First-principles data

r2SCAN+U with independent particles and r2SCAN+U's gap, at 589 nm predicts that BeCr₁₂GeO₂₁ (R3) (gap: own, wavelength: 589, thickness: 500) has a refractive index n at 589 nm (below the direct band gap) of 2.52 and a double refraction at 589 nm (if that is longer than the direct-gap wavelength) of 0.047.